Calculated properties

| formula | symmetry | case | theory | remark | total magnetic moment per atom [μB/atom] | measured |
|---|---|---|---|---|---|---|
| CoTeBr | Pmmn | sheet, 1 layer | MVS | - | 0.06 | - |
| VSn2 intermetallic | P6422, no. 181 | (11-20) slab, thickness t = 11.3 Å | r²SCAN | - | 0.69 | - |
| europium iron oxide (EuFeO3) | Pnma, no. 62 | - | r²SCAN | not the ground state | 2.08 | saturation moment per atom = 0.008 μB (orthoferrite, in a saturating field, weak ferromagnetic moment of canted antiferromagnet) |
| vanadium niobium oxide (VNbO4) | C2/m, no. 12 | - | GAM | - | 0.33 | - |
| TiW2Mn intermetallic | - | (110)-oriented film, roughly 9 Å in thickness, outermost Ti sites occupied by Hf | LDA | - | 0.09 | - |
| VPt3S3Se5 | Cm, no. 8 | atomically thin sheet, 2L | rVV10 | - | 0.08 | - |
| nickel tungsten oxide (NiWO4) | P21/c, no. 14 | (010) slab, thickness t = 7.0 Å | r²SCAN | - | 0.33 | - |
| Co2Pt2NiAl intermetallic | - | (010)-oriented film, thickness t ≈ 7 Å (ordered-cell indices), Fe substitution at the outermost Al sites | HISS | - | 1.16 | - |
| nickel platinum oxide (NiPtO3) | R-3, no. 148 | (11-20) slab, thickness t = 7.7 Å | r²SCAN+rVV10 | not the ground state | 0.27 | - |
| Co3Al4 intermetallic | R3m, no. 160 | (11-20) slab, thickness t = 6.8 Å | r²SCAN | - | 0.67 | - |
| chromium gallium selenide (CrGaSe3) | P21/m, no. 11 | - | HSE06 | - | 0.60 | - |
| Fe2CoNi3 intermetallic | Cmmm, no. 65 | (010) slab, thickness t = 5.2 Å | r²SCAN | - | 1.71 | - |